Computed values

According to r²SCAN+U, F$_8$V$_2$Zr (space group C2/m) has an AFM–PM transition temperature T$_N$ of 12 K, a mean-field transition temperature T$_{MF}$ of 116 K, a Curie–Weiss temperature of -144 K, an energy width of the spin-wave spectrum of 17 meV, a maximum spin-wave velocity of 5.2 km s⁻¹ and a smallest spin wave velocity of 1.1 km s⁻¹.